Hf2S in P63/mmc, (10-10) surface, 11.6 Å film by PBEsol → surface energy 2.23 J/m2
Hf2ZrTi2N5 in Imm2, (010) surface, 8.8 Å film by r2SCAN+rVV10 → electronic DOS in a window of about ±0.2 eV centered on the Fermi energy 0.455 states/eV per atom
HfSiC2 in P63mc, neutral hydrogen interstitial defect (H_i), (0001) biaxial strain ε = +0.8% (indexed on the ordered crystal's axes), 32 atoms per cell by r2SCAN → theoretical largest E_g near the Fermi energy 1.303 eV, theoretical energy gap between occupied and unoccupied states 0.000 eV
Mo2SeTe3 in P3m1, neutral Se-on-Te antisite (site 1 of 3), 24-atom cell by rVV10 → mean radial displacement of the defect's first coordination shell (positive outward) -0.044 Å, max. displacement of host atoms 0.044 Å
Si7Sb in R-3m, dopants on mutually distant sites by r2SCAN → pair binding energy (negative = bound) 0.046 eV
Au3Ag(0 1 0) in C2/m, film thickness 7.2 Å by PBEsol → electronic DOS in a window of about ±0.2 eV centered on the Fermi energy 0.301 states/eV per atom
PbSi5Ge4C2 in Cm by LDA → electronic DOS in a window of about ±0.4 eV centered on the Fermi energy 0.123 states/eV per atom
SnSi5 in Imm2, (010) surface, 5.9 Å film, hydrogen-capped by HSE06@PBE → theoretical smallest direct gap 1.745 eV
barium tungsten oxide(1 1 0) in I41/amd, film thickness 11.3 Å by HSE06@PBE → electron affinity χ 2.21 eV
RuAl2 in P4/mmm, neutral Ru vacancy, 24-atom cell by PBEsol → mean radial displacement of the defect's first coordination shell (positive outward) -0.009 Å, max. displacement of host atoms 0.091 Å
SnBiSbTe4 in R3m, two-dimensional (2D) nanosheet, layer count 1 by LDA → ionization potential (IP) 5.24 eV
GdPt3(1 1 1) in Pm-3m, film thickness 4.7 Å by PBE → total magnetic moment per atom 1.76 μ_B/atom
ordered Ge0.25Si0.75O2 in P-4, substitutional boron impurity at the silicon site (B_Si) (site 2 of 2), 1 out of 6 by PBE → energy of substitution 4.02 eV
GaAl2 in C2/m, (100) surface, 7.0 Å film by PBE (remark: doubtful) → electronic DOS in a window of about ±0.2 eV centered on the Fermi energy 0.359 states/eV per atom
Ti2HgSn(1 1 0) in Pmmm, film thickness 4.8 Å by LDA → WF 4.55 eV
NaBi in P4/mmm, Ge substituting for Bi, 1 in 16 by PBEsol → a-axis length 3.380 Å, unit-cell parameter c 4.829 Å, average distance from the dopant site to its 12 nearest neighbors 3.350 Å, change in cell volume per atom -0.604 %